Computed values

Ba2PoMnO6 (110) surface (No. 225), 5.8-Å-thick slab
functional: HSE12
remark: not the ground state
largest local magnetic moment (spin contribution): 2.635 Bohr magnetons

Ru4PdSi5 (110) surface (No. 123), 8.3-Å-thick slab
functional: DFT (r2SCAN)
E_surf: 1.38 J m-2

Ta5Mn4Rh (P4/mmm), (101) surface, 11.8 Å film
functional: hybrid DFT (HSE06)
magnetic moment: 0.38 μB per atom

HfSeHBr, neutral Se vacancy defect (Vac(Se)) in a sheet, 36-site supercell
functional: DFT (PBEsol)
remark: doubtful
ionization potential (IP): 5.07 eV

Ba2Zn4Ga3Si (No. 115), neutral Ga vacancy defect (Vac(Ga)) (4-fold site), 30-site supercell
functional: hybrid DFT (HSE06)
density of electronic states g(E) within roughly 0.4 eV on either side of the Fermi level: 0.364 states/eV per atom

SrMg2Rh (Cmcm), In substituting for Mg, 1 in 16
functional: hybrid DFT (HSE06)
ΔE_sub: -0.52 eV

NbRh (P21/m), (010) surface, 13.6 Å film
functional: HSE03
remark: doubtful: it includes the strain energy of another functional's geometry
E_surf: 2.50 J m-2

RuPdP (110) surface (No. 216), 5.9-Å-thick slab
functional: DFT (r2SCAN)
average nearest-neighbor distance: 2.363 Å
distance between the top and bottom atomic planes of the slab: 3.949 Å
shortest interatomic distance d_min: 2.332 Å

CrFe2Al (110) surface (No. 123), 5.9-Å-thick slab
functional: rev-vdW-DF2
remark: doubtful: it includes the strain energy of another functional's geometry
E_surf: 2.72 J m-2

Sb6S4Se2Te3 (No. 8), two-dimensional (2D) nanosheet, 1-layer-thick film
functional: HSE06+D3(BJ)
me*: 0.14 m_e

Rh2Ni2AsP (P4mm)
functional: DFT (r2SCAN)
density of electronic states g(E) within roughly 0.4 eV on either side of the Fermi level: 0.211 states/eV per atom
Hill-averaged shear modulus GH: 80.59 GPa
Young's modulus (Voigt–Reuss–Hill average): 215.4 GPa
second-order elastic constant C11: 288.7 GPa
second-order elastic constant C12: 169.1 GPa
second-order elastic constant C13: 169.3 GPa

orthorhombic perovskite ZnGeO3, Zn-site Ag (Ag(Zn)), 1/8 substitution
functional: DFT (r2SCAN)
total spin moment per cell: 1 Bohr magnetons
largest local magnetic moment (spin contribution): 0.453 Bohr magnetons

Ca2Ir3ZnGa4 (No. 115)
functional: hybrid DFT (HSE06)
density of electronic states g(E) within roughly 0.4 eV on either side of the Fermi level: 0.374 states/eV per atom

Ba2PbF6 (No. 71)
functional: N12
me*: 1.04 m_e

CsRbBr2F2 (I4mm)
functional: r²SCAN+D3(BJ)
calculated minimum vertical band gap: 2.816 eV

WMo3Ru4 (No. 187)
functional: hybrid DFT (HSE06)
calculated band gap Eg: 0.00 eV